{"formula": "free pair of neutral copper and germanium atoms", "case": "lowest electronic state found", "xc": "scalar-relativistic r²SCAN", "energy of the highest occupied orbital at an internuclear distance of 0.25 Å [eV]": -6.65, "energy of the highest occupied orbital at an internuclear distance of 0.3 Å [eV]": -6.74, "energy of the highest occupied orbital at an internuclear distance of 0.35 Å [eV]": -4.00, "energy of the highest occupied orbital at an internuclear distance of 0.4 Å [eV]": -3.03, "energy of the highest occupied orbital at an internuclear distance of 0.45 Å [eV]": -3.30, "energy of the highest occupied orbital at an internuclear distance of 0.5 Å [eV]": -3.34}
{"formula": "InGaZnO4 (amorphous)", "case": "O atom (bonded to 1 In, 1 Ga and 1 Zn; 2.63 Å from the defect) at interstitial H (charge -1; as H on metal; nearest metals Ga at 1.6 Å, Zn at 1.8 Å, Zn at 2.9 Å, Ga at 3.1 Å and Zn at 3.5 Å)", "xc": "LAK on r²SCAN geometries", "remark": "such values missed their lab check; a learned potential made the glass; usually not the lowest form at this charge; includes a lasting rearrangement of the glass", "¹⁷O quadrupole coupling constant (C_Q) [MHz]": 4.08}
{"formula": "an extra Ca atom in amorphous Si4O5N2", "case": "charge 0, mean over cells", "xc": "HSE06 on r²SCAN geometries", "remark": "not checked against measurements; a learned potential made the glass; a lower path may be missing", "diffusion barrier for 10 Å of travel starting at the global-minimum site [eV]": 2.61}
{"formula": "loss of one H atom from adsorbed SiHI2 to the Ni/Si-terminated NiSi(111) surface, leaving SiI2* and H*", "xc": "harmonic transition-state theory on rev-vdW-DF2", "remark": "this method missed its lab check on barriers; the surface itself rearranges; a bond is so stretched that an adsorbate may be little more than its pieces; no saddle, as the path falls straight to the products", "base-10 logarithm of the per-site reverse rate constant in s⁻¹ at 300 °C and unit coverages": 5.3}
{"formula": "gas-phase dissociative ionization e⁻ + GaMe2(Me-amd) → GaMe2 + Me-amd⁺ (rearranged) + 2 e⁻", "case": "Me-amd: N,N'-dimethylacetamidinato", "xc": "r²SCAN-D4//ωB97X-D3(BJ)", "remark": "not checked against measurements", "thermodynamic threshold energy at 0 K [eV]": 12.22}
{"formula": "alpha-Al2O3", "sg": "R-3c", "case": "interstitial W, in its lowest form at each charge", "xc": "r2SCAN", "remark": "not checked against measurements", "defect relaxation volume in charge state +1 at EF = E_VBM [Å³]": 20.5, "defect relaxation volume in charge state +1 at EF = E_CBM [Å³]": 28.4}
{"formula": "amorphous In-Ga-Zn oxide (In:Ga:Zn = 4:1:1)", "case": "O atom (bonded to 3 In and 1 Ga; to 2 In and 1 Ga without the defect; 3.67 Å from the defect) at an O vacancy (charge +2; the missing O was bonded to 2 In and 1 Ga; nearest metals In at 2.1 Å, In at 2.2 Å, Ga at 2.2 Å, In at 3.2 Å and In at 3.9 Å)", "xc": "r2SCAN", "remark": "not checked against measurements; a learned potential made the glass; without the cell's charged background, about 0.2 eV higher per unit of positive charge; with the core hole its sign may differ", "initial-state ΔBE(O 1s) vs. the O mean in the defect-free film [eV]": 0.26, "initial-state ΔBE(O 1s) vs. the same atom without the defect [eV]": 0.12}
{"formula": "CH3CHCH3 on a tetragonal MoSi2(110) surface terminated by both Mo and Si atoms", "xc": "r²SCAN+rVV10//rev-vdW-DF2", "remark": "the same calculation in rev-vdW-DF2 missed its lab check", "E_f (vs. CH4(g), H2(g)) [eV]": 1.72}
{"formula": "fragmentation of surface-bound Al(C2H5)3 into Al(C2H5)2 and C2H5 adsorbates on Al-terminated θ-CuAl2(001) after preadsorption of 6.2 × 10¹⁴ C2H5/cm²", "case": "1.46 nm² cell", "xc": "r²SCAN+rVV10//rev-vdW-DF2", "remark": "the same calculation in rev-vdW-DF2 missed its lab check on clean surfaces' barriers; the surface itself rearranges; the layer rearranges into a higher form than its reference, and a lower one may exist; it binds differently on the clean surface", "transition-state energy relative to that on the clean surface, both referenced to the gas phase [eV]": 2.39}
{"formula": "second intermediate in the aqueous cleavage of the Si-O bond of Si(CH=CH2)(OH)2-OSiH3 (a cluster model of a low-k film or a silane's monolayer) by HF", "case": "3 further explicit waters, etchant at 1 mol/L, associative path; at this point: adduct", "xc": "B3LYP-D4/C-PCM", "Si–O(leaving group) distance [angstrom]": 1.938, "Si–F distance to the incoming group [angstrom]": 1.709, "angle of the new bond relative to the bond to the leaving group [°]": 174}
{"formula": "gas-phase dissociative electron attachment e⁻ + Ti(OiPr)3 → Ti(OiPr)2⁻ + OiPr", "xc": "ωB97M-V//ωB97X-D3(BJ)", "remark": "not checked against measurements", "thermodynamic threshold energy at 0 K [eV]": 4.02}
{"formula": "reaction TiF* + H* → Ti* + HF* on Si/Ti-terminated C54-TiSi2(131) (axes a < b < c)", "xc": "harmonic transition-state theory on rev-vdW-DF2", "remark": "this method missed its lab check on barriers; only an estimate, as no saddle converged", "log10 of the forward rate constant in site⁻¹ s⁻¹ at 200 °C and unit coverages": -7.5, "log10 of the forward rate constant in site⁻¹ s⁻¹ at 300 °C and unit coverages": -3.8, "log10 of the forward rate constant in site⁻¹ s⁻¹ at 400 °C and unit coverages": -1.1, "base-10 logarithm of the per-site reverse rate constant in s⁻¹ at 300 °C and unit coverages": 13.1}
{"formula": "H2O2 on Si0.5Ge0.5(100)-(2×1):Cl, one Cl on every dimer atom", "case": "coverage 0.82 per nm², intact", "xc": "RPBE-D3//r²SCAN+rVV10", "remark": "not checked against measurements; one random arrangement of the alloy; at best metastable, as a reacted form is lower in r2SCAN+rVV10", "electronic adsorption energy ΔE_ads, exothermic negative [eV]": -0.06}
{"formula": "cubic cobalt monosilicide", "sg": "No. 198", "case": "P at the Co position (PCo)", "xc": "PBEsol + defect scattering theory", "remark": "not checked against measurements; only the initial slope, as a whole at.% may add far less; may not be converged with the cell's size", "residual resistivity per atomic percent in the dilute limit [μΩ cm per at.%]": 2040}
{"formula": "silicon-doped SnO2 (P42/mnm) with [Si_Sn] = 8.6×10²⁰ cm⁻³ (3.12% of that sublattice)", "case": "periodic array of neutral dopants, at the undoped r2SCAN lattice, no spin-orbit coupling", "xc": "TASK on r²SCAN geometries", "remark": "not checked against measurements", "shift of the lowest VBM sublevel (doped − undoped) [eV]": -0.185, "Bloch spectral weight of the lowest level of the split VBM [%]": 18, "doping-induced shift of the second-lowest VBM-derived level [eV]": 0.135, "spectral weight of the second-lowest sublevel of the split valence band edge [%]": 80}
{"formula": "Au", "sg": "Fm-3m", "case": "jump of one solute W atom into a neighboring Au vacancy, 2.92 Å jump with fractional vector 0, 0.5, 0.5", "xc": "r2SCAN", "remark": "not checked against measurements; sensitive to the k-points; not relaxed in its magnetic state; may depend on the cell's size", "saddle-point energy relative to the initial state [eV]": 1.17}
{"formula": "CuAu-ordered Ga0.5Al0.5As", "sg": "No. 115", "case": "Li at the Ga position (LiGa), an ordered alloy", "xc": "r²SCAN with HSE06 band edges", "charge-state transition level (2-/-) referenced to the VBM [eV]": 0.40, "charge-state transition level (2-/-) under the CBM [eV]": 1.45}
{"formula": "chlorinated monoclinic HfO2(-111), with 2.3 terminal Cl and 6.9 bridging Cl per nm²", "case": "butanethiol adsorbed, 1.31 nm² cell", "xc": "rev-vdW-DF2//r²SCAN+rVV10", "remark": "not checked against measurements; includes the strain of a crowded layer", "E_ads of the molecule (negative = bound) [eV]": -0.48}
{"formula": "amorphous Si3N4 with 4.3 NH2 and 4.3 NH per nm², carrying the product of Mo(cht)(CO)3 → Mo(cht)(CO)2* + CO", "case": "reaction Mo(cht)(CO)2* + H2 → MoH(cht)(CO)2* + H* (with that H on an atom that held the fragment), 1.16 nm² cell", "xc": "optB88-vdW//r²SCAN+rVV10", "remark": "not checked against measurements; its edge-sharing tetrahedra may be unusually reactive; one patch of a glass that a learned potential made; other bonds change too; the reference surface relaxed to a lower form; the slab has a lower form", "reaction energy with the products still adsorbed, referenced to the separated reactants [eV]": 0.54}
{"formula": "Zr in place of Hf at the 180° domain wall on (100) in polar orthorhombic (Pca21) HfO2", "case": "with the tetragonal pattern kept and the polar layers in register, charge 0, defect at (0.5, 0, 0.5) of the non-polar parent's cell, one defect per 51 Å² of wall, wall moving with oxygen staying in its cation tetrahedron", "xc": "r²SCAN on r²SCAN+rVV10 geometries", "remark": "not checked against measurements; the fixed cell favours places midway through a step; depends on the cell's width", "domain-wall step barrier through the defect, easier direction [eV]": 0.300, "harder-direction activation barrier for a domain-wall step across the defect [eV]": 0.301, "overall energy barrier for the domain wall to pass the defect, easier direction [eV]": 0.325, "overall barrier to wall passage through the defect, higher-barrier direction [eV]": 0.325}
{"formula": "O⁻ + MoO(NH2)2⁺ ion-pair channel of gas-phase MoO2(NH2)2 under electron impact", "xc": "PBE0-D3(BJ)//ωB97X-D3(BJ)", "remark": "not checked against measurements", "thermodynamic threshold energy at 0 K [eV]": 12.17}
{"formula": "gaseous IrO2Cl", "case": "name: chlorodioxoiridium", "xc": "ωB97M-V//ωB97X-D3(BJ)", "remark": "not checked against measurements", "adiabatic ionization potential [eV]": 10.52, "EA (adiabatic) [eV]": 2.77}
{"formula": "bimolecular gas-phase exchange SiH3N(CH3)2 + SiCl4 → SiH2ClN(CH3)2 + SiHCl3", "xc": "transition-state theory with Eckart tunneling on PW6B95-D3(BJ)//ωB97X-D3(BJ)", "remark": "not checked against measurements", "log10 of the high-pressure-limit rate constant (cm³ molecule⁻¹ s⁻¹) at 100 °C": -33.3, "log10 of the high-pressure-limit rate constant (cm³ molecule⁻¹ s⁻¹) at 200 °C": -29.5, "log10 of the high-pressure-limit rate constant (cm³ molecule⁻¹ s⁻¹) at 300 °C": -27.0, "log10 of the high-pressure-limit rate constant (cm³ molecule⁻¹ s⁻¹) at 400 °C": -25.2}
{"formula": "wurtzite gallium(III) nitride", "sg": "No. 186", "case": "F–P defect pair (F(i)–P(N)), charge 0, spin 1/2, about Cs symmetry, nucleus: N with 4 Ga at 1.93 to 1.98 Å, 3.19 Å from the atom with the most spin", "xc": "PBEsol on HSE06 geometries", "remark": "this charge is never the stable one; the sign means little, as η is near 1", "¹⁴N nuclear quadrupole coupling constant [MHz]": -0.35}